Calculated properties

monoclinic HfO2, Ru at the Hf position (RuHf), charge -1, spin 1/2, about C1 symmetry, nucleus: O with 1 Ru at 2.00 Å and 2 Hf at 2.04 to 2.06 Å, 2.0 Å from the atom with the most spin / HSE / isotropic ¹⁷O hyperfine constant A_iso 0.63 MHz / ¹⁷O axial hyperfine parameter b with A∥ = a + 2b -4.89 MHz / ¹⁷O quadrupole coupling constant -3.61 MHz / EFG asymmetry parameter η 0.70 / site spin magnetisation (Voronoi-cell integration) 0.019 electrons / site-projected net spin of p character (PAW sphere) 0.008 electrons
quartz (SiO2) (space group P3_221), B at the Si position (BSi), charge 0, spin 1/2, about C1 symmetry, nucleus: O with 2 Si at 1.60 to 1.62 Å, 2.59 Å from the atom with the most spin / HSE / isotropic ¹⁷O hyperfine constant A_iso -2.75 MHz / ¹⁷O axial hyperfine parameter b with A∥ = a + 2b -8.60 MHz / ¹⁷O quadrupole coupling constant -5.36 MHz / EFG asymmetry parameter η 0.38 / site spin magnetisation (Voronoi-cell integration) 0.044 electrons / s-orbital spin population in the atom's PAW sphere 0.001 electrons